* baddeleyite-type hafnium(IV) oxide, vacant Hf site (VHf), net spin 1 μB at charge -1 and 0 μB at charge -2, in a metastable form at charge -2: HSE06 (remark: one charge is never the lowest (negative U); such energies were too low in their lab check) vertical optical emission energy, conduction band to defect, charge -1 before capture 1.36 eV, E$_{abs}$ for electron photoemission to the conduction band from q = -2 (vertical) 5.02 eV
* c-elemental silicon, Au–Sb defect pair (AuSi–SbSi), net spin 1 μB at charge +1 and 2 μB at charge 0: r2SCAN (remark: the spin is unsure; such energies were too low in their lab check) vertical optical emission energy, conduction band to defect, charge +1 before capture 0.54 eV, E$_{abs}$ for electron photoemission to the conduction band from q = 0 (vertical) 0.68 eV, vertical emission energy for recombination of a valence band hole with the defect in charge state 0 0.09 eV, vertical photoionization energy for hole emission from charge state +1 0.23 eV
* β-Si3N4 in P63/m, Cd on Si's site, net spin 2 μB at charge 0 and 1 μB at charge -1: HSE06 (remark: the spin is unsure; such energies were too low in their lab check) vertical optical emission energy, conduction band to defect, charge 0 before capture 4.34 eV, vertical photoionization energy for hole emission from charge state 0 1.43 eV
* wurtzite gallium mononitride in No. 186, Re substitutional on Ga (ReGa), net spin 1 μB at charge +3 and 2 μB at charge +2: DD-r2SCAN (remark: such values missed their lab check) vertical optical emission energy, conduction band to defect, charge +3 before capture 2.47 eV, vertical photoionization energy for hole emission from charge state +3 1.22 eV
* low quartz (silicon(IV) oxide), Mg–Sn defect pair (MgSi–SnSi), net spin 1 μB at charge -1 and 0 μB at charge -2, in a metastable form at charge -2: HISS (remark: such values missed their lab check) vertical optical emission energy, conduction band to defect, charge -1 before capture 3.18 eV, E$_{abs}$ for electron photoemission to the conduction band from q = -2 (vertical) 6.37 eV, vertical emission energy for recombination of a valence band hole with the defect in charge state -2 2.60 eV, vertical photoionization energy for hole emission from charge state -1 5.79 eV
* 4H-carborundum in No. 186, Ti–vacancy defect pair (TiSi–VC), on the hexagonal site of C and the quasi-cubic site of Si, net spin 0 μB at charge 0 and 1 μB at charge -1: HSE06 (remark: the spin is unsure; a lower electronic state was found; such energies were too low in their lab check) vertical optical emission energy, conduction band to defect, charge 0 before capture 0.76 eV, E$_{abs}$ for electron photoemission to the conduction band from q = -1 (vertical) 1.69 eV, vertical emission energy for recombination of a valence band hole with the defect in charge state -1 1.45 eV, vertical photoionization energy for hole emission from charge state 0 2.38 eV